Computed values

formula	system	theory	remark	result
H-terminated Si(111) (one H per surface Si atom)	etch step (*Si)3Si(NH2) + HCl(g) → (*Si)2SiCl(NH2) + *SiH (HCl breaking the Si-Si back bond), computational cell spanning 1.15 nm² in the surface plane	HSE06-D3(BJ)//r2SCAN+rVV10	not checked against measurements	E$_{ads}$ of the reactant (negative if bound) -0.39 eV; E(product) − E(separated reactants) 0.09 eV
OH-terminated α-cristobalite SiO$_2$(101), 4.9 single SiOH/nm²	reaction O-H* + SiMe3(OEt) → O-SiMe3* + EtOH (first ligand exchange), cell cross-section 1.63 nm² parallel to the surface	ωB97M-V//r2SCAN+rVV10 with a CCSD(T) cluster correction	not checked against measurements	reactant adsorption energy (negative if bound) -0.88 eV; reaction energy from separated reactants to separated products -0.47 eV; ΔE$_{rxn}$ from the separated reactants to the adsorbed products, prior to desorption -1.33 eV; desorption energy E$_{des}$ (gaseous product) 0.86 eV